Computed values

crystal, space group, system, theory, result
BiSb, Fm-3m, -, rSCAN, average band velocity magnitude at EF 7.033 10⁵ m/s
LiCo2Sn, Fm-3m, on the lattice of LiPd2Sn, LDA, average band velocity magnitude at EF 2.228 10⁵ m/s; highest spin magnetic moment among all atomic sites 0.000 μB